Calculated properties

InPRh2 (Pmmn, #59), (100)-oriented surface, d_slab = 5.3 Å / hybrid DFT (HSE06) / DOS near EF (about ±0.2 eV): 0.326 states/eV per atom